Crystal & Symmetry & Method & Result \\
\hline
LuNb$_6$Cl$_{18}$ & No. 148 & r2SCAN+rVV10 & density-of-states mass of conduction electrons 12 m_0; effective density of states in the conduction band at 300 K 1e+21 cm^-3; CB1–CB2 separation within the CBM spin channel 0.75 eV; m$_h$* (DOS) 9.7 m_0; 300 K effective density of valence-band states N$_V$ 7.6e+20 cm^-3 \\
Li$_2$IrO$_3$ & No. 2 & r2SCAN meta-GGA & density-of-states mass of conduction electrons 9.5 m_0; effective density of states in the conduction band at 300 K 7.3e+20 cm^-3; energy separation between the two lowest conduction bands 1.67 eV; hole effective mass m$_h$* 3.4 m_0; m$_h$* (DOS) 6.8 m_0; 300 K effective density of valence-band states N$_V$ 4.5e+20 cm^-3 \\
Ba$_3$BiHf$_2$O$_9$ & No. 164 & r2SCAN meta-GGA & density-of-states mass of conduction electrons 16 m_0; effective density of states in the conduction band at 300 K 1.6e+21 cm^-3; CB1–CB2 separation within the CBM spin channel 2.91 eV; hole effective mass m$_h$* 7.1 m_0; m$_h$* (DOS) 11 m_0; 300 K effective density of valence-band states N$_V$ 9.3e+20 cm^-3 \\
MnAuBr$_4$ & No. 2 & r2SCAN+U+rVV10 & density-of-states mass of conduction electrons 3.2 m_0; effective density of states in the conduction band at 300 K 1.4e+20 cm^-3; CB1–CB2 separation within the CBM spin channel 0.00 eV; hole effective mass m$_h$* 2.2 m_0; m$_h$* (DOS) 5.0 m_0; 300 K effective density of valence-band states N$_V$ 2.8e+20 cm^-3 \\